DFT results

* Br2IK [P63/mmc]: rev-vdW-DF2 formation energy -1.16 eV per atom
* BrCl5Cs2Pb2 [Cm]: r2SCAN+SOC formation energy -1.68 eV per atom
* GeIr2Sb [Pmc21]: GGA-PBEsol formation energy -0.25 eV per atom
* AlIn4PSb4 [R3m]: SevenNet-l3i5 (machine-learned potential) formation energy -0.11 eV per atom
* BaCaFP [P4/nmm]: r2SCAN+SOC formation energy -2.34 eV per atom
* Se3Sr [Pc]: r²SCAN formation energy -1.14 eV per atom
* Se7Si5 [C2/m]: GGA-PBEsol formation energy -0.16 eV per atom
* KRhS2 [P-3m1]: r2SCAN+D3(BJ)-ATM formation energy -1.02 eV per atom
* ordered In0.2Al0.8P [Cm]: r2SCAN+SOC formation energy -0.67 eV per atom
* CaCu2Sn [R-3m]: PET-MAD-S 1.6 (machine-learned potential) formation energy -0.27 eV per atom
* PbSSe3Sn2Zn [Cm]: HSE formation energy -0.52 eV per atom
* S8SnZr3 [C2/m]: r2SCAN+D3(BJ) formation energy -1.53 eV per atom
* ordered Pt5Sn0.5Ge0.5 [P-1]: GGA-PBEsol formation energy -0.18 eV per atom
* LaO3Y [P-6m2]: GGA-PBEsol formation energy -3.36 eV per atom
* MgP2Pb [I-42d]: HSE (remark: doubtful: it includes the strain energy of another functional's geometry) formation energy -0.16 eV per atom
* CoLu2Ni3 [R-3m]: GGA-PBEsol formation energy -0.43 eV per atom
* Ge2Ti2Y [I4/mmm]: r²SCAN formation energy -0.76 eV per atom
* CdGeSe4Zn [I-4]: rSCAN (remark: doubtful: it includes the strain energy of another functional's geometry) formation energy -0.56 eV per atom
* MoN3Ta2 [P-62c]: r²SCAN formation energy -0.97 eV per atom
* Ba2N4TiZr [P4mm]: GGA-PBEsol formation energy -1.44 eV per atom
* FeTi2 [Cmcm]: MACE-MPA-0 (machine-learned potential) formation energy -0.26 eV per atom
* Zn5Se3Te2 [R3m]: GGA-PBEsol formation energy -0.54 eV per atom
* KZnSb [P-6m2]: GGA-PBEsol formation energy -0.36 eV per atom
* LaN6W2Y [Amm2]: r²SCAN formation energy -1.15 eV per atom